DFT results

Compound  System  Functional  Remark  Result
adsorbed CHCHC on Si-terminated NiSi<sub>2</sub>(111)  -  optB88-vdW//rev-vdW-DF2  the same calculation in rev-vdW-DF2 missed its lab check  formation energy (against CH4(g) and H2(g)) 3.98 eV
O-site F dopant in amorphous InGaZnO (In/Ga/Zn = 1/2/1)  site: O, original neighbors: Ga 1.84 Å, Ga 1.93 Å, In 2.10 Å, Zn 2.30 Å, Fermi level: CBM, reference states: ½F<sub>2</sub> and ½O<sub>2</sub>  HSE06  a learned potential made the glass; not checked against measurements; one site in one model  formation energy (charge +1) -0.44 eV; formation energy (charge -1) 0.18 eV
interstitial F in amorphous InGaZnO4  at a site where it rests at charge -1 as a fluoride ion, with F bonded to Zn at 1.96 Å, Ga at 2.00 Å, Fermi level at the conduction band minimum, against ½F2  HISS  a learned potential made the glass; not checked against measurements; one site in one model  formation energy (charge -1) -4.00 eV
interstitial N<sub>2</sub> molecule in a-InGaZnO of composition In:Ga:Zn = 3:1:1  adjacent to a void, where the charge 0 state is an N<sub>2</sub> molecule with no metal bound to either N, Fermi energy at the conduction band edge, relative to gaseous N<sub>2</sub>  HSE06 (relaxed in HSE06)  a learned potential made the glass; not checked against measurements; without dispersion; one site in one model  formation energy (charge 0) 1.10 eV
cyclo[CH2CH2CH2CHCH2CH2CHCH] adsorbed on Al-terminated θ-CuAl2(001)  -  optB88-vdW//rev-vdW-DF2  the same calculation in rev-vdW-DF2 missed its lab check  formation energy (against CH4(g) and H2(g)) 6.13 eV
V_Nb in a-Ni<sub>60</sub>Nb<sub>40</sub>  mean across local environments, one per site  PBEsol on r²SCAN geometries  not checked against measurements; a learned potential made the glass; only 2 sites gave a value; sites were chosen for an easy hop of the host's atom  formation energy (against bulk Nb) 2.59 eV
CH<sub>2</sub>OH adsorbed on the Rh(211) surface  -  optB88-vdW//rev-vdW-DF2  the same calculation in rev-vdW-DF2 missed its lab check  formation energy (against CH4(g), H2O(g) and H2(g)) 0.54 eV
surface-bound Ni(CH<sub>3</sub>N(CH<sub>3</sub>)CH<sub>2</sub>CHN(CH<sub>3</sub>)CH<sub>3</sub>)Cl<sub>2</sub> on nickel (111)  -  rev-vdW-DF2  this method missed its lab check; some starts fell apart, so it may be short-lived  formation energy (against Ni(s), CH4(g), NH3(g), HCl(g) and H2(g)) 2.95 eV